DFT results

the gas-phase dissociation Te(NH2)(NHtBu) → Te(NHtBu) + NH2 was studied in ωB97M-V//ωB97X-D3(BJ) (remark: not checked against measurements), where its BDE at 0 K equals 2.24 eV.